Compound & System & Theory & Remark & Result \\
\hline
In-Ga-Zn oxide (amorphous, 1:3:2 metal atomic ratio) & O atom (bonded to 2 In, 1 Ga and 1 Zn at 1.94 to 2.37 Å), defect-free, quenched sample 4 & HSE06 on r2SCAN geometries & such values missed their lab check; a learned potential made the glass & nuclear quadrupole coupling constant C_Q of ¹⁷O 4.76 MHz \\
reaction Al(EtCp)I* → Al(EtCp)* + I* on Al/Co-terminated CoAl(110) & - & RPBE//rev-vdW-DF2 & an earlier saddle may be higher & forward barrier E$_a$,fwd, referenced to the adsorbed reactant 0.80 eV \\
SiI adsorbate on Mo(110) & - & rev-vdW-DF2 & this method missed its lab check & formation energy relative to SiH$_4$(g), HI(g) and H$_2$(g) -2.52 eV \\
amorphous InGaZnO4 & Ga atom (bonded to 5 O; 3.38 Å from the defect) at an O vacancy holding one H (charge +1; as H on metal; the missing O was bonded to 1 In, 1 Ga and 1 Zn; nearest metals Ga at 1.7 Å, Zn at 2.1 Å, In at 2.3 Å, Zn at 2.8 Å and Zn at 3.0 Å) & DFT-r2SCAN & such values missed their lab check; a learned potential made the glass & ⁷¹Ga C_Q 18.8 MHz; η (EFG) 0.28 \\
transition state of the gas-phase reaction Ru(chd)(CO)2 + Si(OOH)(OSiH3)3 → RuH(OOSi(OSiH3)3)(chd)(CO)2 & singlet path; second reactant: a molecular model of a hydroperoxide; surface modeled: silica; chd: 1,3-cyclohexadiene & ωB97X-D3(BJ) & - & H···O separation in the bond undergoing cleavage 1.45 Å; Mayer bond order for the H-O bond being cleaved 0.24; d(Ru–H) of the forming bond 1.61 Å; Mayer bond order of the forming Ru-H bond 0.59; d(Ru–O) of the forming bond 2.18 Å; Mayer bond order of the forming Ru-O bond 0.38 \\
reaction hfac* + O* → CF3C(O)CC(CF3)O* + OH* on Cu(111) & hfac: hexafluoroacetylacetonate & rev-vdW-DF2 & this method missed its lab check & activation barrier from reactants adsorbed at infinite separation 0.71 eV \\
H_i defect in amorphous In-Ga-Zn oxide, cation ratio In:Ga:Zn = 1:4:1 & 174-atom sample no. 5 & DD-PBE0 & a learned potential made the glass; not checked against measurements & (+1/-1) transition level below the conduction band minimum (most stable site for each charge state, hydride only for charge -1) -0.18 eV; (+1/-1) charge transition level below the conduction band minimum, between the most stable site of each charge state -0.05 eV \\
clean (001) surface of silicon with 2×1 periodicity & reaction Al (adatom) + Si (top layer) → Al (top layer) + Si (adatom) (incorporation of an adatom), 2.36 nm² cell & RPBE//r2SCAN+rVV10 & not checked against measurements & energy of incorporation, negative when favorable 0.01 eV \\
gas-phase silyl group transfer between ScCl$_3$ and Si$_2$H$_6$ producing Sc(SiH$_3$)Cl$_2$ and SiH$_3$Cl & - & transition-state theory with Eckart tunneling on PBE0-D3(BJ)//ωB97X-D3(BJ) & not checked against measurements & decadic logarithm of the reaction rate constant in cm³ per molecule per second at 100 °C in the high-pressure limit -27.2; decadic logarithm of the reaction rate constant in cm³ per molecule per second at 200 °C in the high-pressure limit -23.9; decadic logarithm of the reaction rate constant in cm³ per molecule per second at 300 °C in the high-pressure limit -22.1; decadic logarithm of the reaction rate constant in cm³ per molecule per second at 400 °C in the high-pressure limit -20.9 \\
gas-phase reaction Mo(O)HCl2 → MoOCl + HCl & - & transition-state theory on CCSD(T)//PBE0-D3(BJ) & not checked against measurements; a large T1 diagnostic; the program warned about an electronic state; the products need a change of spin & log10 of the high-pressure-limit unimolecular rate constant k∞ in s⁻¹ at 200 °C -13.0; log10 of the high-pressure-limit unimolecular rate constant k∞ in s⁻¹ at 300 °C -8.3; log10 of the high-pressure-limit unimolecular rate constant k∞ in s⁻¹ at 400 °C -5.0 \\
baddeleyite-type HfO$_2$ & complex formed by an O self-interstitial and Zr substituting for Hf, charge 0, on the O site with 3 Hf at 2.04 to 2.14 Å, atom: Zr with 8 O at 2.08 to 2.31 Å, part of the defect & DFT-r2SCAN & - & net Bader charge on Zr in the ground state 2.66 e \\
freestanding anatase-phase (I41/amd) TiO$_2$ nanosheet with (001) faces and 6 cation layers & 2×2 cell, with 1 × (3 O replaced by 2 N) on each face per 57 Å² cell & r2SCAN+rVV10 & not checked against measurements; the k-mesh can miss a band edge & ionisation energy (mean of both faces) 6.67 eV; mean electron affinity of the two faces 4.63 eV; calculated band gap (counting any surface states) 2.0 eV \\
non-crystalline SiCN hydrogenated to 39 at.% H (cell formula Si$_{36}$N$_{22}$C$_{28}$H$_{54}$) & one Kr atom, at one cell's lowest site, centred 2.82 Å from the nearest atom of the undisturbed glass, closest contact Kr to H 2.85 Å, at rest & r2SCAN+rVV10 & the glass is a bond-switching model & ω$_{harm}$ of the guest (highest mode, fixed host) 60 cm⁻¹; guest harm. vib. freq. (2nd highest, glass fixed) 20 cm⁻¹; 3rd largest harmonic wavenumber of the guest species with the host immobilized 20 cm⁻¹ \\
free-standing monolayer 1H-MoS$_2$ with three empty S columns encircling one ring and one adsorbed Bi atom & where it lands, in a periodic sheet of 75 atoms & r2SCAN+rVV10 & - & E$_{HOMO}$ vs. vacuum level on the side with the atom -5.61 eV; E$_{LUMO}$ − E$_{vac}$ (atom side) -5.23 eV \\
pristine β-Mo$_2$N(001) & surface Mo atom (bonded to 2 N; 0.4 Å below the surface's top heavy atom; one of 8 alike) & r2SCAN ΔSCF on r2SCAN+rVV10 geometries & its lab check passed, but had no case like this & binding energy offset of the molybdenum 3d5/2 photoemission peak from the substrate's own peak -0.18 eV; initial-state component of the Mo 3d5/2 binding energy shift with respect to the substrate line -0.12 eV; screening component of the substrate-referenced molybdenum 3d5/2 binding-energy shift -0.06 eV \\
amorphous HfSiO4 & reaction Hf-O + H2O → Hf-OH + H-O of one molecule with one Hf-O bond, at one 2.07 Å bond picked as typical, with the attacked Hf bonded to 6 O, and the leaving O to 3 Hf at angles of 98° and 138° to the bond, at the transition state & r2SCAN+rVV10 & a learned potential made the glass; other bonds change too; the attacked bond doesn't fully break & ν$_{imag}$ (rest of the glass frozen) 786 cm⁻¹; distance of the departing oxygen atom from the attacked hafnium atom 2.14 Å; Hf–O_mol distance at the attacked Hf 2.38 Å; O(molecule)–H(transferred) distance 1.28 Å; internuclear distance r from the migrating H to the leaving-group O 1.19 Å \\